Calculations on an O atom (bonded to 2 In and 2 Zn; 3.85 Å from the defect) at interstitial H (charge +1; as a hydroxyl; nearest metals Zn at 2.5 Å, In at 2.6 Å, In at 2.6 Å, In at 2.7 Å and In at 3.1 Å) in In-Zn-O in the amorphous phase (In:Zn at. ratio 1:1) with HSE06 on r2SCAN geometries (remark: such values missed their lab check; a learned potential made the glass; includes a lasting rearrangement of the glass) yield a ¹⁷O QCC (C_Q) of 2.39 MHz.
With HSE06 on r2SCAN geometries, we obtain for an O atom (bonded to 3 Ga; 2.66 Å from the defect) (the higher in coupling of 2 such) at an O vacancy holding two H (charge 0; as two H on metals; the missing O was bonded to 3 Ga; nearest metals Ga at 1.7 Å, Ga at 1.9 Å, Ga at 2.3 Å, Ga at 3.3 Å and Ga at 3.4 Å) in Ga-Zn-O in the amorphous phase (Ga:Zn at. ratio 5:1) (remark: such values missed their lab check; a learned potential made the glass) a ¹⁷O QCC (C_Q) of 6.42 MHz.
With r2SCAN, we obtain for an O atom (bonded to 1 In and 2 Ga at 1.86 to 2.16 Å) in amorphous 2:3:1 indium-gallium-zinc oxide (no defects, quench #7) (remark: such values missed their lab check; a learned potential made the glass) a ¹⁷O QCC (C_Q) of 5.46 MHz and an asymmetry parameter of the nuclear quadrupole interaction of 0.39.
With HSE06 on r2SCAN geometries, we obtain for an O atom (bonded to 1 Ga and 2 Zn at 1.85 to 1.97 Å) in amorphous 1:3:6 indium-gallium-zinc oxide (no defects, quench #8) (remark: such values missed their lab check; a learned potential made the glass) a ¹⁷O QCC (C_Q) of 5.49 MHz.
Calculations on an O atom (bonded to 2 In and 1 Ga; to 3 In and 1 Ga without the defect; 3.43 Å from the defect) at an O vacancy holding two H (charge +2; as one H on metal and a hydroxyl; the missing O was bonded to 2 In, 1 Ga and 1 Zn; nearest metals Zn at 1.8 Å, Ga at 1.9 Å, In at 2.8 Å, In at 2.8 Å and In at 3.2 Å) in amorphous 3:2:1 indium-gallium-zinc oxide with LAK on r2SCAN geometries (remark: such values missed their lab check; a learned potential made the glass) yield a ¹⁷O QCC (C_Q) of 2.40 MHz.
Calculations on an O atom (bonded to 1 In, 1 Ga and 1 Zn; 3.37 Å from the defect) at an O vacancy (charge +2; the missing O was bonded to 1 Ga and 2 Zn; nearest metals Zn at 2.4 Å, Zn at 2.5 Å, Ga at 3.0 Å, Zn at 3.1 Å and Ga at 3.3 Å) in amorphous 1:1:2 indium-gallium-zinc oxide with LAK on r2SCAN geometries (remark: such values missed their lab check; a learned potential made the glass) yield a ¹⁷O QCC (C_Q) of 4.44 MHz.
Calculations on an O atom (bonded to 4 Zn at 1.92 to 2.02 Å) in amorphous In-Zn oxide (In:Zn = 1:3) (defect-free, quenched sample 6) with r2SCAN (remark: such values missed their lab check; a learned potential made the glass; the sign means little, as η is near 1) yield a ¹⁷O QCC (C_Q) of -2.72 MHz and an asymmetry parameter of the nuclear quadrupole interaction of 0.91.
With LAK on r2SCAN geometries, we obtain for an O atom (bonded to 3 Ga; 2.93 Å from the defect) at an O vacancy (charge 0; the missing O was bonded to 3 Ga; nearest metals Ga at 1.4 Å, Ga at 1.8 Å, Ga at 2.2 Å, Ga at 3.4 Å and Ga at 3.4 Å) in amorphous In-Ga oxide (In:Ga = 1:5) (remark: such values missed their lab check; a learned potential made the glass) a ¹⁷O QCC (C_Q) of 5.10 MHz.
With LAK on r2SCAN geometries, we obtain for an O atom (bonded to 1 In, 2 Ga and 1 Zn; 2.96 Å from the defect) at interstitial H (charge +1; as a hydroxyl; nearest metals In at 2.6 Å, In at 2.6 Å, In at 2.6 Å, Zn at 2.7 Å and Zn at 3.0 Å) in a-InGaZnO4 (cooling rate 3 K/ps) (remark: such values missed their lab check; a learned potential made the glass) a ¹⁷O QCC (C_Q) of 2.78 MHz.
With LAK on r2SCAN geometries, we obtain for an O atom (bonded to 1 Ga and 3 Zn; 3.26 Å from the defect) at interstitial H (charge +1; as a hydroxyl; nearest metals Ga at 2.4 Å, Zn at 2.4 Å, Ga at 3.0 Å, Zn at 3.1 Å and Zn at 3.5 Å) in Ga-Zn-O in the amorphous phase (Ga:Zn at. ratio 1:1) (remark: such values missed their lab check; a learned potential made the glass; the sign means little, as η is near 1) a ¹⁷O QCC (C_Q) of -2.50 MHz.
Calculations on an O atom (bonded to 3 In and 1 Zn at 2.04 to 2.19 Å) in amorphous 4:1:1 indium-gallium-zinc oxide (no defects, quench #7) with HSE06 on r2SCAN geometries (remark: such values missed their lab check; a learned potential made the glass) yield a ¹⁷O QCC (C_Q) of -2.21 MHz.
Calculations on an O atom (bonded to 3 In at 2.08 to 2.16 Å) in amorphous In-Zn oxide (In:Zn = 2:1) (defect-free, quenched sample 4) with HSE06 on r2SCAN geometries (remark: such values missed their lab check; a learned potential made the glass) yield a ¹⁷O QCC (C_Q) of 5.43 MHz.